N(ads) on the Mo (100) facet, the most weakly bound atom of an adsorbed layer of 10.1 N atoms/nm² (8 per cell), with the others left on the surface, most stable site by rev-vdW-DF2 -> largest displacement of a host atom (in the cell, from all its N atoms together) 0.36 Å, strain energy of the host lattice (in the cell, from all its N atoms together) 3.97 eV
zinc-blende ZnS, $\mathrm{Cu_{Zn}}$ center by DFT-HSE06 (remark: this method missed its lab check on levels) -> emission width at 300 K (electron capture at charge 0) 0.29 eV
Si(111), with one H on each top Si atom, etch step (*Si)3Si• + C2F6(g) → (*Si)3SiF + CF3(CF2)(g) (the dangling bond taking F from C2F6), 1.15 nm² cell by transition-state theory on HSE06-D3(BJ)//r2SCAN+rVV10 (remark: this method missed its lab check on barriers; semilocal DFT tends to lower or remove radicals' barriers) -> log10 of the rate of crossing the barrier in s⁻¹ (from the gas at 1 Torr, per free site, 25 °C) -18.1, log10 of the rate of crossing the barrier in s⁻¹ (from the gas at 1 Torr, per free site, 250 °C) -9.3, log10 of the rate of crossing the barrier in s⁻¹ (from the gas at 1 Torr, per free site, 600 °C) -4.4, log10 of the rate constant of crossing the barrier in s⁻¹ (from the adsorbed state, 25 °C) -9.0, log10 of the rate constant of crossing the barrier in s⁻¹ (from the adsorbed state, 250 °C) 0.4
MoBr$_4$ on Si-precovered (8.9 nm⁻²), Si-terminated Mo$_3$Si(110), 1.35 nm² cell by rev-vdW-DF2 (remark: this method missed its lab check on clean surfaces; an adsorbed state may be short-lived; it may split as it lands) -> change in adsorption energy from the clean surface (positive if weaker) 0.98 eV
tetragonal titanium aluminide (TiAl) in P4/mmm, mode I cleavage on (110), L10 structure, cut between atomic planes 1.41 Å apart, with Al outermost on one side and Ti on the other by DFT-r2SCAN (remark: not checked against measurements; r2SCAN probably overstates the clean faces' magnetism) -> relaxed work of separation (both faces together, in the 1×1 cell) 4.13 J/m², rigid work of separation (both faces together, unrelaxed) 4.22 J/m², peak traction (in rigid separation) 23.7 GPa, opening at the peak traction 0.75 Å, rigid work of separation per broken bond 0.50 eV
hydroxylated tetragonal SrTiO$_3$(001) with SrO termination (OH bridging two Sr: 3.3 nm⁻², lattice OH: 3.3 nm⁻²), etch step *Ti + *OH + HF(g) → *Ti-F + H2O(g) (HF turning OH into H2O, with its F going to Ti), 1.21 nm² cell by RPBE//r2SCAN+rVV10 (remark: not checked against measurements; the surface is metastable, as it has a lower form) -> reaction energy (from the separated reactants to the separated products) -0.55 eV
vacancy of O at the head-to-tail 90° domain wall on (011) in polar orthorhombic (Pca21) HfO2, a twin that exchanges b and c, by the operation (a,c,b), charge 0, defect at (0.25, 0.75, 0.25) of the non-polar parent's cell, O site 3-fold in one domain and 4-fold in the other, one defect per 74 Å² of wall, wall moving with oxygen staying in its cation tetrahedron by HSE06 on r2SCAN+rVV10 geometries (remark: not checked against measurements) -> barrier for the same area of wall without the defect 0.060 eV
the aqueous conversion of [La(C2H3O2)2(H2O)5]⁺ (distorted capped square antiprismatic, singlet, ligand bound by 4 carboxyl O) to [La(C2H3O2)2(H2O)6]⁺ (capped square antiprismatic, singlet, ligand bound by 3 carboxyl O), balanced by liquid water; ligand, in any protonation state: acetate by PBE0-D3(BJ)/SMD//B3LYP-D4 with no outer waters (remark: not checked against measurements) -> standard Gibbs energy change at 25 °C 5.4 kJ/mol